First-principles data

At the DD-PBE0 on HSE06 geometries level, interstitial N (Nᵢ) in monoclinic Ga₂O₃ (charge 0, spin 1/2, about C1 symmetry, nucleus: Ga with 6 O at 1.90 to 2.07 Å, 2.72 Å from the atom with the most spin) (remark: the isotropic part lacks core polarization) shows an isotropic ⁶⁹Ga hyperfine coupling a of 123 MHz and an axial ⁶⁹Ga hyperfine coupling b (A∥ = a + 2b) of 7.25 MHz.
At the DD-PBE0 on HSE06 geometries level, the F–vacancy complex (FN–VGa) in hexagonal GaN (charge +2, spin 3/2, about Cs symmetry, nucleus: Ga with 4 N at 1.93 to 1.95 Å, 1.94 Å from the atom with the most spin, mean of 2 alike) (remark: a state with opposed spins is lower; the ground state is unsure; the isotropic part lacks core polarization) shows an isotropic ⁶⁹Ga hyperfine coupling a of -32.6 MHz and an axial ⁶⁹Ga hyperfine coupling b (A∥ = a + 2b) of -0.40 MHz.